{"compound": "Ca2NI", "space_group": "P63/mmc", "system": "+1% biaxial strain in the (10-10) plane", "method": "CHGNet 0.3.0 (machine-learned potential)", "energy relative to the unstrained structure [meV atom⁻¹]": 1.120, "direction-averaged in-plane stress σ_ip (positive for tension) [GPa]": 0.790}
{"compound": "YBS3", "space_group": "C2/m", "system": "+0.75% biaxial strain in the (001) plane", "method": "r2SCAN meta-GGA", "energy relative to the unstrained structure [meV atom⁻¹]": 0.887, "direction-averaged in-plane stress σ_ip (positive for tension) [GPa]": 1.034}
{"compound": "stannite copper zinc germanium sulfide", "space_group": "I-42m, no. 121", "system": "+1.6% uniaxial strain along [001]", "method": "r2SCAN meta-GGA", "energy relative to the unstrained structure [meV atom⁻¹]": 0.938, "stress along the uniaxial loading direction (positive for tension) [GPa]": 1.031}
{"compound": "rhombohedral Y2GaInN4", "space_group": "R3m, no. 160", "system": "+3.6% uniaxial strain along [11-20]", "method": "DFT (PBEsol)", "energy relative to the unstrained structure [meV atom⁻¹]": 6.805, "stress along the uniaxial loading direction (positive for tension) [GPa]": 3.665}
{"compound": "monoclinic Zr4P2Se3S", "space_group": "Pm, no. 6", "system": "-0.75% uniaxial strain along [100]", "method": "rVV10", "energy relative to the unstrained structure [meV atom⁻¹]": 0.484, "stress along the uniaxial loading direction (positive for tension) [GPa]": -0.949}
{"compound": "GaAl2P3", "space_group": "P3m1", "system": "-3.6% biaxial strain in the (0001) plane", "method": "DFT (PBEsol)", "energy relative to the unstrained structure [meV atom⁻¹]": 33.50, "direction-averaged in-plane stress σ_ip (positive for tension) [GPa]": -7.585}
{"compound": "Rh4Sn3Pb5", "space_group": "P-43m", "system": "-1.2% uniaxial strain along [110]", "method": "r²SCAN+rVV10+SOC", "energy relative to the unstrained structure [meV atom⁻¹]": 0.116, "stress along the uniaxial loading direction (positive for tension) [GPa]": -0.299}
{"compound": "rhombohedral ZnHg2Cd2S5", "space_group": "R3m, no. 160", "system": "-1.5% biaxial strain in the (0001) plane", "method": "Stillinger-Weber (force field)", "energy relative to the unstrained structure [meV atom⁻¹]": 4.610, "direction-averaged in-plane stress σ_ip (positive for tension) [GPa]": -2.103}